Computed values

V4MnNi10 (Immm) by r2SCAN -> D_calc 8.42 g/cm3, E_compound − E_competing phases 32 meV/atom, cohesive energy (E_coh) 4.77 eV/atom, total DOS at the Fermi energy 0.75 per eV per atom
Fe6GaGe (P-6m2) by r2SCAN -> D_calc 8.13 g/cm3, E_compound − E_competing phases 37 meV/atom, cohesive energy (E_coh) 4.40 eV/atom, total DOS at the Fermi energy 0.50 per eV per atom
alpha-Zn3(PO4)2 (C2/c) by r2SCAN -> D_calc 3.84 g/cm3, cohesive energy (E_coh) 4.74 eV/atom; vs observed: density = 3.83 g/cm³ (monoclinic)
anti-PbO-type CoSe by r2SCAN+rVV10 -> D_calc 6.12 g/cm3, cohesive energy (E_coh) 4.05 eV/atom, total DOS at the Fermi energy 0.521 per eV per atom; vs observed: CoSe (P63/mmc): density = 7.65 g/cm³ (288 to 298 K), cohesive energy = 721 kJ/mol (heats of formation)
Cu3InO6 (C2/m) by r2SCAN -> D_calc 5.48 g/cm3, E_compound − E_competing phases 141 meV/atom, cohesive energy (E_coh) 3.90 eV/atom
BiScSe3 (P21/m) by r2SCAN+rVV10 -> D_calc 6.08 g/cm3, E_compound − E_competing phases 38 meV/atom, cohesive energy (E_coh) 4.14 eV/atom
Bi2FePdO6 (P-1) by r2SCAN+U+rVV10 -> D_calc 8.05 g/cm3, E_compound − E_competing phases 87 meV/atom
Sr3HfO5 (Pmc21) by r2SCAN -> D_calc 6.00 g/cm3, E_compound − E_competing phases 59 meV/atom, cohesive energy (E_coh) 6.18 eV/atom